Q: What does DFT-r2SCAN give for Cr dissolved in Ta<sub>2</sub>N (P-31m, No. 162) (rich limits set by the pure elements or spontaneous vacancies, ignoring other compounds) (remark: this method missed its lab check)?
A: The equilibrium activation energy for diffusion by the Ta vacancy mechanism, relative to its most stable site (Ta-rich limit) is 5.52 eV and the equilibrium activation energy for diffusion by the Ta vacancy mechanism, relative to its most stable site (N-rich limit) is 3.97 eV.

Task: estimate the RPBE on r2SCAN geometries result for K dissolved in Ta<sub>2</sub>C (P-3m1, No. 164) (rich limits set by the pure elements or spontaneous vacancies, ignoring other compounds) (remark: the same calculation in r2SCAN missed its lab check).
Answer: equilibrium activation energy for diffusion by the Ta vacancy mechanism, relative to its most stable site (Ta-rich limit) 7.10 eV and equilibrium activation energy for diffusion by the Ta vacancy mechanism, relative to its most stable site (C-rich limit) 6.11 eV

Task: estimate the optB86b-vdW on r2SCAN geometries result for Fe dissolved in TaC (Fm-3m, No. 225) (rich limits set by the pure elements or spontaneous vacancies, ignoring other compounds) (remark: the same calculation in r2SCAN missed its lab check).
Answer: equilibrium activation energy for diffusion by the Ta vacancy mechanism, relative to its most stable site (Ta-rich limit) 7.44 eV, equilibrium activation energy for diffusion by the C vacancy mechanism, relative to its most stable site (Ta-rich limit) 3.17 eV, equilibrium activation energy for diffusion by the Ta vacancy mechanism, relative to its most stable site (C-rich limit) 6.84 eV and equilibrium activation energy for diffusion by the C vacancy mechanism, relative to its most stable site (C-rich limit) 4.96 eV